Calculated properties

Q: What does GGA-PBEsol give for YTeF (11-20) [#166] (film 8.2 angstroms in thickness)?
A: The specific surface energy is 0.45 J/m2.

Task: estimate the PBE+D3(BJ) result for In2Li [#164] (remark: doubtful: it includes the strain energy of another functional's geometry).
Answer: formation enthalpy -0.16 eV/atom

Task: estimate the MACE-MPA-0 (machine-learned potential) result for PtFeGeSi [#4].
Answer: V/N 14.0 A^3/atom

Task: estimate the r²SCAN result for a neutral Al-on-P antisite defect in Al2PAs [#115] (32 atoms/cell).
Answer: calculated E_gap (HOMO-LUMO) 0.000 eV

Q: What does GGA-PBE give for a neutral C-site vacancy (site 1 of 2) in Nb4C3N [#42] (24-atom cell, μi = μi(pure element))?
A: The formation energy E_f is 0.92 eV.

Q: What does GGA-PBE give for a neutral Bi interstitial in Bi2BrI5 [Cm] (24-atom cell) (remark: doubtful)?
A: The net spin magnetic moment per cell is 0.500 μB and the largest atomic spin magnetic moment is 0.038 μB.

Q: What does HSE06@PBE give for a free-standing 2D crystal of PAsO4?
A: The calculated width of the largest electronic gap close to EF is 6.182 eV and the calculated E_gap (HOMO-LUMO) is 6.182 eV.

Task: estimate the DFT-LDA result for a neutral Ga-on-Se antisite defect (site 3 of 4) in Ga3InSe4 [#156] (32-atom cell, μi = μi(pure element)).
Answer: formation energy E_f 2.77 eV

Task: estimate the PET-OMat-S (machine-learned potential) result for RuMg3C4 [#71].
Answer: V/N 11.2 A^3/atom

Q: What does r²SCAN give for the (010) surface of LiZrNbCu [Pmm2] (15.2 Å film)?
A: The E_vac − EF is 3.93 eV.

Q: What does PBE+D3(BJ) give for I replacing S (site 3 of 8) in SnZrS4 [#156] (site fraction 1/24) (remark: doubtful)?
A: The net spin magnetic moment per cell is 0.485 μB and the largest atomic spin magnetic moment is 0.034 μB.

Q: What does DFT-LDA give for a free-standing 2D crystal of Ge2PbC3 [#156] (1-layer) (remark: doubtful)?
A: The E_vac − EF is 4.34 eV.

Task: estimate the r²SCAN result for Pd6Pt2SiGe7 [#8].
Answer: V/N 16.1 A^3/atom

Q: What does RPBE give for a neutral O interstitial defect in cubic cadmium selenide [#216] (32-site supercell, μ_Cd at the Cd-rich limit) (remark: doubtful: it includes the strain energy of another functional's geometry)?
A: The formation energy E_f is 0.49 eV.

Task: estimate the GGA-PBEsol result for a film, in (001) orientation, of Al2CuAg2 (approximately 9 Å in thickness, {110}-oriented in the parent tetragonal frame, nickel in place of the outermost silver).
Answer: E_vac − EF 4.62 eV

Q: What does DFT-LDA give for a neutral Si-on-Ni antisite defect in Ni3CoSi8 [#221] (24 atoms/cell)?
A: The DOS near EF (about ±0.4 eV) is 0.266 states/eV per atom.

Task: estimate the GGA-PBE result for Ga2Al2SbAs3 [Cm].
Answer: V/N 25.2 A^3/atom

Q: What does HSE give for a free-standing 2D crystal of GeBiSbTe4 [#160] (2-layer) (remark: doubtful)?
A: The ionization energy is 4.88 eV.

Q: What does GGA-PBEsol give for Mo2TiSiC4 [#156]?
A: The DOS near EF (about ±0.4 eV) is 0.487 states/eV per atom.

Q: What does GGA-PBEsol give for N replacing O in ZnCr2O4 (zinc chromite) [#141] (site fraction 1/16)?
A: The net spin magnetic moment per cell is 0.999 μB and the largest atomic spin magnetic moment is 2.973 μB.

Q: What does GGA-PBEsol give for a neutral N-site vacancy in Ta6CN2 [#162] (27-atom cell, μi = μi(pure element)) (remark: doubtful: it includes the strain energy of another functional's geometry)?
A: The formation energy E_f is 4.32 eV.

Task: estimate the GGA-PBE result for Nb2AsP (010) [#44] (film 6.9 angstroms in thickness).
Answer: E_vac − EF 4.60 eV

Q: What does PET-OMAD-S (machine-learned potential) give for InAl5P5As [#146]?
A: The B0 is 77 GPa.

Task: estimate the MACE-MPA-0 (machine-learned potential) result for Al2In2AsSb3 [#38].
Answer: V/N 31.1 A^3/atom

Q: What does PBE0@PBE give for a (010) slab of HfZrO4 (HZO) [#11] (film 3.6 angstroms in thickness)?
A: The ionization energy is 7.79 eV.

Task: estimate the WC result for Al8NiTiPt2Co4 [#44].
Answer: DOS near EF (about ±0.4 eV) 0.542 states/eV per atom

Task: estimate the HSE06@PBE result for the (110) surface of zinc-blende AlP [F-43m] (7.8 Å film).
Answer: EA 4.07 eV

Task: estimate the GGA-PBE result for TiHf2C3 (010) [#71] (film 9.0 angstroms in thickness) (remark: doubtful: it includes the strain energy of another functional's geometry).
Answer: specific surface energy 1.63 J/m2

Q: What does PBE+D3(BJ) give for Nb2Se3SBr4 [#8]?
A: The mean nearest-neighbor distance dNN(Se) is 2.255 Å and the mean nearest-neighbor distance dNN(S) is 2.170 Å.

Q: What does r²SCAN give for Ga2AlInAs3Sb [#8]?
A: The hole effective mass (harmonic mean over directions) is 0.116 m₀, the maximum phonon frequency at Γ (simulation cell) is 348.6 1/cm and the enthalpy of mixing ΔH_mix from the Cm end members InGa3As3Sb and InAl3As3Sb is -2.477 meV/atom.

Q: What does PBE+D3(BJ) give for Ga8Se5S3 [Cm]?
A: The V/N is 23.5 A^3/atom.

Q: What does r2SCAN+D4 give for the (11-20) surface of anti-CdCl2-type Cs2O [R-3m] (8.3 Å film)?
A: The ionization energy is 2.00 eV.